ZnO (F-43m): calculated and measured properties

Lattice constant a. Calculations give 4.559 Å with DFT (PBEsol), 4.585 Å with PBE+D3(BJ), 4.57 Å with hybrid DFT (HSE06), 4.619 Å with DFT (PBE), 4.594 Å with rev-vdW-DF2, 4.496 Å with DFT-LDA and 4.563 Å with DFT (r2SCAN). Experiment gives 4.47 Å (zinc-blende) and 4.463 Å (zinc blende).

Band gap. Calculations give 3.01 eV with PBE0, 0.69 eV with PBE+D3(BJ), 1.14 eV with rSCAN, 1.12 eV with DFT (r2SCAN), 0.64 eV with DFT-LDA, 2.38 eV with hybrid DFT (HSE06), 1.74 eV with GW (G0W0@PBEsol), 0.64 eV with DFT (PBE), 2.31 eV with GW (G0W0@r2SCAN), 0.64 eV with LDA (VWN), 2.50 eV with mBJ, 0.58 eV with DFT (PBEsol), 2.16 eV with GW (G0W0@LDA) and 1.74 eV with GW (G0W0@PBE). In the lab it is 3.27 eV (zinc blende).